DFT results

Crystal & Space group & Case & Functional & Result \\
\hline
AlInScN$_3$ & Imm2 & +1.6% uniaxial strain along [001] & PBEsol & a-axis length 3.099 Å; lattice parameter b 4.439 Å; length of lattice vector c 9.451 Å; calculated density 5.843 g/cm^3; mean NN distance 2.132 Å; shortest center-to-vertex distance in the Sc coordination polyhedron 2.150 Å \\
AlGa$_3$N$_4$ & Pm & Pm order with 38% unlike pairs & PBEsol & a-axis length 5.476 Å; lattice parameter b 3.164 Å; length of lattice vector c 10.28 Å; calculated density 5.446 g/cm^3; mean NN distance 1.922 Å; β (conventional cell) 90.01 ° \\
Al$_3$GaZn$_2$O$_8$ & Cm & +1.6% biaxial strain in the (100) plane & PBEsol & a-axis length 16.95 Å; lattice parameter b 3.140 Å; length of lattice vector c 5.438 Å; calculated density 4.726 g/cm^3; mean NN distance 1.917 Å; shortest center-to-vertex distance in the Ga coordination polyhedron 1.842 Å \\
ZrSi$_2$O$_6$ & C222 & -1.2% biaxial strain in the (001) plane & PBEsol & a-axis length 5.125 Å; lattice parameter b 9.790 Å; length of lattice vector c 6.099 Å; calculated density 2.642 g/cm^3; mean NN distance 1.656 Å; shortest center-to-vertex distance in the O coordination polyhedron 1.617 Å \\